Computed values

orthorhombic HfRh6Al5 (010) in #65, 18.9-Å-thick slab by DFT-HSE06 → electron work function 5.0 eV